Computed values

HSE06 predicts that TiNbAs (P4/nmm) (lattice parameters set to ScNbAs values) has a density of states within about 0.2 eV of the Fermi energy of 0.504 states/eV per atom.
r2SCAN predicts that LiTiTe2 (P-3m1) (lattice parameters set to LiScTe2 values) has a density of states within about 0.2 eV of the Fermi energy of 0.576 states/eV per atom, a Fermi-surface average of v_F of 1.264 10⁵ m/s, a degree of spin polarisation around E_F of 99.99 % and a largest local spin magnetic moment μ_spin of 1.033 Bohr magnetons.
LDA predicts that PdAu (R-3m) has a density of states within about 0.2 eV of the Fermi energy of 0.721 states/eV per atom, a Fermi-surface average of v_F of 4.714 10⁵ m/s, a Drude plasma energy ħω_p averaged over directions of 5.975 eV, an ab-plane unscreened plasma frequency of 6.070 eV, a free-carrier plasma energy in the c direction of 5.780 eV and a directionally averaged resistivity–mean free path product of 9.125 10⁻¹⁶ Ω m².
TPSS predicts that MoPdNi2Ge2 (P4mm) has a density of states within about 0.2 eV of the Fermi energy of 0.840 states/eV per atom.
PBEsol gives MoRu2Co (P4/mmm) a density of states within about 0.2 eV of the Fermi energy of 0.883 states/eV per atom, a Fermi-surface average of v_F of 4.110 10⁵ m/s, a shear modulus (VRH average) of 168.2 GPa, a VRH-averaged elastic modulus E of 428.1 GPa, a stiffness matrix element C11 of 470.0 GPa and a stiffness matrix element C12 of 221.5 GPa.
PBEsol gives GeHf2SiSb2 (P-4m2) a density of states within about 0.2 eV of the Fermi energy of 0.329 states/eV per atom, a shear modulus (VRH average) of 87.48 GPa, a VRH-averaged elastic modulus E of 209.7 GPa, a stiffness matrix element C11 of 198.7 GPa, a stiffness matrix element C12 of 74.34 GPa and a stiffness matrix element C13 of 66.67 GPa.
PBEsol predicts that Pt8Ga (I4/mmm) has a density of states within about 0.2 eV of the Fermi energy of 0.954 states/eV per atom, a shear modulus (VRH average) of 70.85 GPa, a VRH-averaged elastic modulus E of 195.5 GPa, a stiffness matrix element C11 of 395.9 GPa, a stiffness matrix element C12 of 184.6 GPa and a stiffness matrix element C13 of 237.9 GPa.
PBEsol+SOC gives CuGePS (R3m) a density of states within about 0.2 eV of the Fermi energy of 0.077 states/eV per atom.
WC predicts that hexagonal diamond Sn (P63/mmc) (-1.5% biaxial strain in the (0001) plane, other dimensions held) has a density of states within about 0.2 eV of the Fermi energy of 0.039 states/eV per atom, an E_strain of 5.489 meV per atom and an average in-plane stress (σ_xx + σ_yy)/2 (tensile > 0) of -1.714 GPa.
v2-sregTM predicts that Sc2HfN (Immm) has a density of states within about 0.2 eV of the Fermi energy of 0.794 states/eV per atom and a Fermi-surface average of v_F of 2.738 10⁵ m/s.
r2SCAN gives Cr3Co4Zn (R-3m) a density of states within about 0.2 eV of the Fermi energy of 0.781 states/eV per atom, a degree of spin polarisation around E_F of 71.05 % and a largest local spin magnetic moment μ_spin of 1.410 Bohr magnetons.
HSE06 gives BaAg2P2 (I4/mmm) (lattice parameters set to BaCu2P2 values) a density of states within about 0.2 eV of the Fermi energy of 0.357 states/eV per atom.
WC gives gold (Au) (Fm-3m) ([110] axis strained uniaxially by +2%) a density of states within about 0.2 eV of the Fermi energy of 0.277 states/eV per atom, a Fermi-surface average of v_F of 13.75 10⁵ m/s, a Drude plasma energy ħω_p averaged over directions of 9.027 eV, a directionally averaged resistivity–mean free path product of 8.429 10⁻¹⁶ Ω m² and a stress along the uniaxial loading direction (positive for tension) of 2.138 GPa. Measurements on unstrained Au (Fm-3m) find a plasma energy of 8.6 eV (Drude model).
PBEsol predicts that TaN (P-62m) (+1.6% biaxial strain in the (0001) plane) has a density of states within about 0.2 eV of the Fermi energy of 0.100 states/eV per atom, an E_strain of 12.37 meV per atom and an average in-plane stress (σ_xx + σ_yy)/2 (tensile > 0) of 10.76 GPa.
HISS+SOC predicts that Y2Si3 (Imm2) has a density of states within about 0.2 eV of the Fermi energy of 0.245 states/eV per atom.
TM predicts that RhPd5 (P4/mmm) (-3% biaxial strain in the (100) plane) has a density of states within about 0.2 eV of the Fermi energy of 1.816 states/eV per atom, an E_strain of 25.17 meV per atom and an average in-plane stress (σ_xx + σ_yy)/2 (tensile > 0) of -8.927 GPa.